Calculated properties

Q: What does r2SCAN+rVV10 give for the etch step (*Si)SiBr3 + HBr(g) → *SiH + SiBr4(g) (HBr breaking the last Si-Si back bond; once the site has reacted with 2 HBr) on Si(111) surface with each topmost Si atom bonded to one H atom (simulation cell of 1.15 nm²) (remark: may include the relief of strain in an etched pit)?
A: The change in the cell's outward dipole (after the step, with any gaseous product gone, from the surface before the step) is 0.21 e Å.

Task: estimate the r2SCAN+rVV10 result for the reaction P2(g) → P2* (adsorption of a growth species) on bare AlAs (110) surface (in-plane supercell area of 1.36 nm²).
Answer: change in the cell's outward dipole (with the molecule adsorbed, from the slab before adsorption) -0.08 e Å

Task: estimate the r2SCAN+rVV10 result for the etch step *NH2 + *NH → *N + NH3(g) (NH3 forming from NH2 and a neighbouring NH; once the site has reacted with 3 HBr) on clean (10-10) facet of GaN (simulation cell of 0.99 nm²).
Answer: change in the cell's outward dipole (at the transition state, from the surface before the step) -0.11 e Å, highest occupied level of the slab (after the step, with any gaseous product gone, relative to vacuum) -6.87 eV, lowest unoccupied level of the slab (after the step, with any gaseous product gone, relative to vacuum) -5.13 eV and change in the cell's outward dipole (after the step, with any gaseous product gone, from the surface before the step) -0.11 e Å

Task: estimate the r2SCAN+rVV10 result for the reaction B(C2H5)3(g) → B(C2H5)2* + C2H5* (dissociative adsorption; B(C2H5)2 goes to the N atom and C2H5 to the Al atom) at two bonded surface atoms (bare Al and bare N) on bare AlN (11-20) surface (in-plane supercell area of 1.07 nm²).
Answer: change in the cell's outward dipole (at the transition state, from the surface before the step) 0.22 e Å and change in the cell's outward dipole (with the products adsorbed, from the surface before the step) 0.19 e Å

Q: What does r2SCAN+rVV10 give for the reaction Ga-O-H* + GaMe3 → Ga-O-GaMe2* + CH4 (next cycle's ligand exchange; following O-H* + GaMe3 → O-GaMe2* + CH4 and then O-GaMe2* + H2O → O-GaMe(OH)* + CH4 and then O-GaMe(OH)* + H2O → O-Ga(OH)2* + CH4; the grafted Ga is bonded to one O and one OH of the surface) on α-cristobalite SiO2(101) with a single-silanol density of 4.9 nm⁻² (in-plane supercell area of 1.63 nm²) (remark: the starting surface has a lower form)?
A: The change in the cell's outward dipole (after the step, with any gaseous product gone, from the surface before the step) is 0.02 e Å.

Task: estimate the r2SCAN+rVV10 result for the etch step (*Ge)2(*GeH)Si(OH) + H2O(g) → (*Ge)(*GeH)Si(OH)2 + *GeH (H2O breaking the Si-Ge back bond) on OH/H-terminated Si0.5Ge0.5(100) (OH on Si and H on Ge in each dimer, alternating sides of the row) (Si site with initial bond lengths Si-O 1.66 Å and Si-Ge 2.38, 2.39, 2.46 Å, breaking the 2.39 Å bond, 1.22 nm² cell) (remark: one random arrangement of the alloy).
Answer: change in the cell's outward dipole (at the transition state, from the surface before the step) 0.23 e Å, Hirshfeld charge of the reacting Ge atom (at the transition state) -0.09 e, Hirshfeld charge of the reacting Si atom (at the transition state) 0.27 e, Hirshfeld charge of the reacting O atom (at the transition state) -0.13 e, Hirshfeld charge of the reacting H atom (at the transition state) 0.11 e and change in the cell's outward dipole (with the products adsorbed, from the surface before the step) -0.01 e Å

Task: estimate the r2SCAN+rVV10 result for the etch step CHF3(g) → CF2 (near the surface, with no covalent bond to it) + F (on 1 Sn) + H (on 1 O) (CHF3 breaking its C-F bond) on bare rutile SnO2(110) (1.29 nm² cell) (remark: other bonds change too; sensitive to the slab's thickness).
Answer: change in the cell's outward dipole (at the transition state, from the surface before the step) 0.25 e Å

Q: What does r2SCAN+rVV10 give for the reaction O-H* + Si2Cl6 → O-Si(SiCl3)Cl2* + HCl (first ligand exchange; SiCl3 = trichlorosilyl) on hydroxylated α-Al2O3(0001) (5.1 terminal OH nm⁻², 5.1 bridging OH nm⁻²) (in-plane supercell area of 1.37 nm²)?
A: The change in the cell's outward dipole (after the step, with any gaseous product gone, from the surface before the step) is -0.25 e Å.

Q: What does r2SCAN+rVV10 give for the etch step HF(g) → F (on 1 Ga) + H (on 1 Sb) (HF splitting its H-F bond, starting over Ga and Sb) on clean (110) facet of GaSb (simulation cell of 1.58 nm²)?
A: The change in the cell's outward dipole (at the transition state, from the surface before the step) is -0.07 e Å and the change in the cell's outward dipole (with the products adsorbed, from the surface before the step) is -0.17 e Å.

Q: What does r2SCAN+rVV10 give for the etch step (*Ge)GeH3 → *GeH + GeH2(g) (GeH2 leaving) on Ge(111) surface with each topmost Ge atom bonded to one H atom (simulation cell of 1.25 nm²) (remark: the saddle covers only part of the step)?
A: The change in the cell's outward dipole (at the transition state, from the surface before the step) is -0.13 e Å and the Hirshfeld charge of the reacting H atom (at the transition state) is -0.05 e.

Q: What does r2SCAN+rVV10 give for the etch step CH3F(g) → CH3 (on 1 As) + F (on 1 In) (CH3F breaking its C-F bond) on clean (110) facet of InAs (simulation cell of 1.57 nm²)?
A: The change in the cell's outward dipole (at the transition state, from the surface before the step) is 0.00 e Å and the change in the cell's outward dipole (with the products adsorbed, from the surface before the step) is -0.11 e Å.

Task: estimate the r2SCAN+rVV10 result for the reaction O-H* + O-SiH3* → (O)2SiH2* + H2 (later ligand exchange; following O-H* + SiH3(NiPr2) → O-SiH3* + HNiPr2; the grafted Si is bonded to two O of the surface) on hydroxylated m-HfO2(-111) slab carrying 2.3 terminal OH and 2.3 bridging OH groups per square nanometre (in-plane supercell area of 1.31 nm²).
Answer: change in the cell's outward dipole (after the step, with any gaseous product gone, from the surface before the step) 0.04 e Å